Q: What does r²SCAN give for Sc3NiPt2In3 (P-62m)?
A: The DOS at E$_{F}$ with SOC is 0.68 per eV per atom.

Q: What does r²SCAN give for Pt$_{2}$Pd$_{5}$Mn (No. 55)?
A: The DOS at E$_{F}$ with SOC is 1.16 per eV per atom.